At the DFT-HSE06 level, Hg2Ag3 (C2/m) shows a lowest optical phonon at the zone centre (negative if imaginary) of 59.92 cm⁻¹.
According to DFT-HSE06, ScZrN (P-6m2) ((11-20) in-plane biaxial strain of -1.5%) has a lowest optical phonon at the zone centre (negative if imaginary) of 52.90 cm⁻¹.
According to PET-OMat-S (machine-learned potential), η-Ti3N2 (R-3m) has a lowest optical phonon at the zone centre (negative if imaginary) of 145.2 cm⁻¹.
At the DFT-r2SCAN level, RbLiZnS2 (C2/c) (+1.5% biaxial strain in the (100) plane) shows a lowest optical phonon at the zone centre (negative if imaginary) of 39.84 cm⁻¹, a mean electronic relative permittivity of 4.001 and a long-wavelength refractive index (mean over directions) of 2.000.
At the PET-OMAD-S (machine-learned potential) level, Ag2HgGeSSe3 (Cm) (+0.5% biaxial strain in the (001) plane) shows a lowest optical phonon at the zone centre (negative if imaginary) of 19.64 cm⁻¹.
According to DFT-r2SCAN, orthorhombic LaGaO3 (Pnma) (+1.5% shear strain between [001] and [010]) has a lowest optical phonon at the zone centre (negative if imaginary) of 65.40 cm⁻¹.
At the DFT-r2SCAN level, LuSb2O4Cl (P4/mmm) (+2.4% biaxial strain in the (100) plane, other dimensions held) shows a lowest optical phonon at the zone centre (negative if imaginary) of 58.09 cm⁻¹, a mean electronic relative permittivity of 5.380 and a long-wavelength refractive index (mean over directions) of 2.320.
According to DFT-r2SCAN, CuInPbTe3Se (P1) (same cell size and shape as CuInSnTe3Se) has a lowest optical phonon at the zone centre (negative if imaginary) of 42.59 cm⁻¹.
According to SevenNet-l3i5 (machine-learned potential), Zr2C (P-3m1) has a lowest optical phonon at the zone centre (negative if imaginary) of 151.7 cm⁻¹.
According to DFT-HSE06, ordered SrAgP0.5As0.5 (P-6m2) (under 4 GPa pressure) has a lowest optical phonon at the zone centre (negative if imaginary) of 62.10 cm⁻¹.
According to DFT-PBEsol, Ru2PdPtO8 (Immm) has a lowest optical phonon at the zone centre (negative if imaginary) of -64.48 cm⁻¹.
At the PET-OMat-S (machine-learned potential) level, HfFe5 (F-43m) (+3.6% strain along the [110] axis, no transverse cell relaxation) shows a lowest optical phonon at the zone centre (negative if imaginary) of 121.8 cm⁻¹.